DFT results

Calculations on nickel on the niobium site in NbB₂ (niobium diboride) in P6/mmm with r2SCAN (remark: not checked against measurements; the ideal crystal is unstable in this method) yield a solution energy (against bulk Ni and bulk Nb) of 1.87 eV.
Calculations on interstitial bromine in MoN (molybdenum mononitride) in Pnma (ground-state site, Br source: HBr, by-product: H₂) with r²SCAN+rVV10 on rescaled r²SCAN geometries (remark: not checked against measurements; the defect's cell may have distorted, which slightly raises its energy; the small cell strains the interstitial, raising its energy) yield a solution energy (without zero-point energy) of 8.41 eV and a solution energy (with zero-point energy from r2SCAN) of 8.44 eV.
With r²SCAN on rescaled RPBE geometries, we obtain for interstitial boron in Ni (nickel) in Fm-3m (spin-polarized FM, ground-state site, coordination number 6 (Ni neighbours), B chemical potential set by α-rhombohedral B) (remark: the same calculation in RPBE missed its lab check on heats of solution; this functional tends to overestimate metals' moments) a solution energy (without zero-point energy) of 0.55 eV.
Calculations on iridium on the tantalum site in Ta₂N (ditantalum nitride) in P-31m with RPBE on r²SCAN geometries (remark: not checked against measurements) yield a solution energy (against bulk Ir and bulk Ta) of 2.46 eV.
Calculations on a rhodium substitutional in Ta (tantalum) in P4₂/mnm (most favorable crystallographically distinct site) with r2SCAN (remark: not checked against measurements) yield a solution energy (against bulk Rh) of -1.41 eV.
Calculations on an extra Rh atom in amorphous Nb2O5 (charge -1, Fermi level at mid-gap, mean over cells' lowest sites) with DD-PBE0 on r²SCAN geometries (remark: not checked against measurements; a learned potential made the glass; the glass settled further in some cells) yield a solution energy (against a free Rh atom) of -1.37 eV.
With PBEsol on rescaled r²SCAN geometries, we obtain for interstitial bromine in IrSi (iridium monosilicide) in Pnma (ground-state site, Br source: HBr, by-product: H₂) (remark: not checked against measurements; the lowest interstitial has a host atom off its site, which may take a high barrier to reach; the small cell strains the interstitial, raising its energy) a solution energy (without zero-point energy) of 6.11 eV and a solution energy (with zero-point energy from r2SCAN) of 6.11 eV.
Calculations on a cadmium substitutional in Cu (copper) in Fm-3m with PBEsol on r²SCAN geometries (remark: not checked against measurements) yield a solution energy (against bulk Cd) of 0.53 eV.
With PBEsol on r²SCAN geometries, we obtain for lanthanum on the aluminum site in CuAl₂ (copper dialuminide) in I4/mcm (remark: not checked against measurements) a solution energy (against bulk La and bulk Al) of 0.13 eV.
Calculations on vanadium on the molybdenum site in Mo₃Si (trimolybdenum silicide) in Pm-3n with RPBE on r²SCAN geometries (remark: not checked against measurements) yield a solution energy (against bulk V and bulk Mo) of -0.51 eV.
With PBE0-D3(BJ) on r²SCAN+rVV10 geometries, we obtain for one triplet O2 molecule in amorphous-phase ZrO₂ (at the minimum-energy site of one simulation cell, centre 1.92 Å from the closest atom of the guest-free glass, closest contact O···Zr = 2.37 Å) (remark: not checked against measurements; a learned potential made the glass; the search can miss sites where the gas takes an electron or reacts) a solution energy (from the free gas, negative if bound) of 1.08 eV.
With RPBE on rescaled r²SCAN geometries, we obtain for He at a vacancy trap on the Mo sublattice of Mo₃Al in Pm-3n (He in a Mo vacancy surrounded by 10 Mo and 4 Al, vacancy creation included, He supplied as gas, removed Mo to pure Mo) (remark: not checked against measurements) a solution energy (without zero-point energy) of 4.64 eV and a solution energy (with zero-point energy from r2SCAN) of 4.72 eV.
Calculations on sodium on the aluminum site in OsAl in Pm-3m (Δμi ≤ 0 and vacancy E_f ≥ 0 as the only bounds on the rich limits, no limits from other compounds) with optB86b-vdW on r²SCAN geometries (remark: not checked against measurements) yield a solution energy (Os-rich, Na from bulk Na) of 3.82 eV and a solution energy (Al-rich, Na from bulk Na) of 4.56 eV.
With RPBE on r²SCAN geometries, we obtain for platinum on the nitrogen site in WN (tungsten mononitride) in Pm-3m (Δμi ≤ 0 and vacancy E_f ≥ 0 as the only bounds on the rich limits, no limits from other compounds) (remark: not checked against measurements) a solution energy (W-rich, Pt from bulk Pt) of 3.18 eV and a solution energy (N-rich, Pt from bulk Pt) of 3.66 eV.
With optB86b-vdW on r²SCAN geometries, we obtain for osmium on the silicon site in ZrSi₂ (zirconium disilicide) in Cmcm (most favorable crystallographically distinct site) (remark: not checked against measurements) a solution energy (against bulk Os and bulk Si) of 1.33 eV.
With r2SCAN, we obtain for an extra Ta atom in organosilicate glass (SiCOH) with CH2 as a quarter of its bridges (charge +3, Fermi level at mid-gap, mean over cells' lowest sites) (remark: not checked against measurements; the glass is a bond-switching model) a solution energy (against bulk Ta) of 8.50 eV and a solution energy (against a free Ta atom) of 0.58 eV.